Calculated properties

Within transition-state theory on rev-vdW-DF2//r2SCAN+rVV10 (no better than guessing on published processes), the initial uptake of bis(N,N'-diisopropylacetamidinato)manganese with no inhibitor on bare Cu(111) versus methylated amorphous SiO2 (a model of SiOCH), with 2.8 Si-CH3 and 1.4 OH per nm² (under 10 Pa of precursor) (remark: this method missed its lab check on sticking probabilities; first steps on ideal surfaces, not a film's selectivity; one patch of a glass that a learned potential made; the slab may have a lower form; this approach missed its lab check on selectivity; uptake on Cu(111) may be too high; uptake on SiOCH may be too high) is found to have a log10 uptake rate on Cu(111) minus log10 uptake rate on SiOCH at 150 °C of 0.0 and a log10 uptake rate on Cu(111) minus log10 uptake rate on SiOCH at 250 °C of -0.7.